First-principles data

AgRh2Te4 (Fd-3m, no. 227) by r2SCAN+rVV10 => average QTAIM atomic volume of Ag 24.9 Å^3, average QTAIM atomic volume of Rh 17.8 Å^3, average QTAIM atomic volume of Te 29.1 Å^3
Y7Fe4C9 (C2/m) by r2SCAN => average QTAIM atomic volume of Y 15.4 Å^3, average QTAIM atomic volume of Fe 15.8 Å^3, average QTAIM atomic volume of C 14.1 Å^3
HfVO4 (C2/m, no. 12) by r2SCAN+U => average QTAIM atomic volume of Hf 10.4 Å^3, average QTAIM atomic volume of V 7.3 Å^3, average QTAIM atomic volume of O 14.7 Å^3
Y3Rh9Sn3Ge2 (P-62m, no. 189) by r2SCAN => average QTAIM atomic volume of Y 14.2 Å^3, average QTAIM atomic volume of Rh 19.0 Å^3, average QTAIM atomic volume of Sn 17.3 Å^3, average QTAIM atomic volume of Ge 13.5 Å^3
Co2SbTe3 (Pm, no. 6) by r2SCAN => average QTAIM atomic volume of Co 12.8 Å^3, average QTAIM atomic volume of Sb 24.4 Å^3, average QTAIM atomic volume of Te 26.5 Å^3
ZrMn3B2 (P6/mmm, no. 191) by r2SCAN => average QTAIM atomic volume of Zr 13.7 Å^3, average QTAIM atomic volume of Mn 11.3 Å^3, average QTAIM atomic volume of B 10.3 Å^3
Cs5SiP3 (Pnma, no. 62) by r2SCAN+rVV10 => average QTAIM atomic volume of Cs 36.8 Å^3, average QTAIM atomic volume of Si 13.1 Å^3, average QTAIM atomic volume of P 41.6 Å^3
NbV5Mo2 (I4/mmm, no. 139) by r2SCAN => average QTAIM atomic volume of Nb 16.7 Å^3, average QTAIM atomic volume of V 12.2 Å^3, average QTAIM atomic volume of Mo 19.1 Å^3